Calculated properties

At the DFT-HSE06 level, H6IrLi3 (P-31m, trigonal) shows a calculated band-gap energy of 4.8 eV.